First-principles data

An ordered monolayer of the phosphonic acid C4H11O3P (R-PO(OH)2 → RPO3H* + ½ H2, R = butyl) on pristine Al(111) (3.63 molecules per nm², 1 per cell) was studied in optB88-vdW on rev-vdW-DF2 geometries (remark: not checked against measurements; noisy by about 0.05 eV), where its Φ_bare equals 4.23 eV.